Computed values

Q: What does DFT (LDA) give for C5H5NO (space group No. 92) (external pressure of 4 GPa)?
A: The theoretical smallest direct gap is 3.096 eV.

Q: What does DD-r²SCANH give for La2MoWN6 (space group No. 146)?
A: The theoretical smallest direct gap is 2.114 eV and the median energy of the optical transitions is 4.487 eV.

Q: What does DFT-HSE06 give for NaLi2LaP2 (space group No. 164)?
A: The theoretical smallest direct gap is 1.764 eV.

Q: What does r²SCAN+D3(BJ) give for HfH2Se2 (space group No. 12)?
A: The theoretical smallest direct gap is 1.822 eV.

Task: estimate the revM11 result for K3TaSeTe3 (space group No. 160) (+0.5% [0001] uniaxial strain).
Answer: theoretical smallest direct gap 6.276 eV

Task: estimate the DFT-HSE06 result for chalcopyrite CdSiAs2 (external pressure of 2 GPa).
Answer: theoretical smallest direct gap 1.683 eV
In the lab, CdSiAs2 (chalcopyrite, I-42d) at ambient pressure shows a band gap of 1.55 eV.

Q: What does DFT-HSE06 give for MgHgSe2 (space group No. 122)?
A: The theoretical smallest direct gap is 1.640 eV.

Q: What does mBEEF give for LiHg2InSe2S2 (space group P-4)?
A: The theoretical smallest direct gap is 1.144 eV.

Task: estimate the CAM-B3LYP result for Bi2SnGeSb2Te8 (space group No. 6).
Answer: theoretical smallest direct gap 2.777 eV

Q: What does DFT (LDA) give for TiSSe (space group No. 24)?
A: The theoretical smallest direct gap is 1.316 eV.

Task: estimate the DFT-r2SCAN result for Pd2TeSeS2 (space group No. 1) (-0.5% (001) biaxial strain).
Answer: theoretical smallest direct gap 0.911 eV

Q: What does r²SCAN+D3(BJ) give for SiH3F2NOS (space group No. 2) (external pressure of 0.5 GPa)?
A: The theoretical smallest direct gap is 6.142 eV.

Task: estimate the DFT-r2SCAN result for NbNO2F6 (space group No. 12) (external pressure of 1 GPa).
Answer: theoretical smallest direct gap 4.334 eV

Q: What does SOGGA give for NaHg2GaS4 (space group No. 121)?
A: The theoretical smallest direct gap is 0.785 eV.

Task: estimate the GW (G0W0 from r²SCAN) result for Sr2Ga2Se5 (space group No. 46) (lattice fixed to that of Sr2In2Se5).
Answer: theoretical smallest direct gap 0.772 eV

Q: What does mBJ give for Cs3RhF6 (space group No. 12) (+2% [010] uniaxial strain)?
A: The theoretical smallest direct gap is 3.889 eV.

Task: estimate the HSE06+D3 result for SnBiSe3 (space group No. 148) (+1.6% (0001) biaxial strain).
Answer: theoretical smallest direct gap 0.525 eV, energy relative to the unstrained cell 3.882 meV/atom and mean in-plane stress, positive in tension 1.297 GPa

Task: estimate the DFT-HSE06 result for SrNiO3 (space group No. 186) (-1.5% (11-20) biaxial strain).
Answer: theoretical smallest direct gap 3.209 eV, energy relative to the unstrained cell 3.923 meV/atom and mean in-plane stress, positive in tension -3.282 GPa

Task: estimate the DFT-HSE06 result for Na4HClBr2 (space group P2/m).
Answer: theoretical smallest direct gap 5.000 eV and hole mass (harmonic mean over directions) 2.126 m_e

Task: estimate the DFT-PBEsol result for Ag3NbSe2Te2 (space group Fmm2) (on the lattice of K3NbSe2Te2).
Answer: theoretical smallest direct gap 1.198 eV

Task: estimate the PBE0 result for HfSiO4 (space group No. 65) (lattice fixed to that of TiSiO4).
Answer: theoretical smallest direct gap 4.129 eV

Task: estimate the DFT-HSE06 result for AlB5N5P (space group P-6m2).
Answer: theoretical smallest direct gap 1.883 eV

Task: estimate the optPBE-vdW result for SiBiSe3 (space group No. 148).
Answer: theoretical smallest direct gap 0.761 eV

Task: estimate the DD-RSH-CAM result for PbLa2ZrO6 (space group R32).
Answer: theoretical smallest direct gap 3.473 eV